Simulation summary

## PtF4 (space group Fdd2)
HSE results
computed VBM–CBM gap: 3.25 eV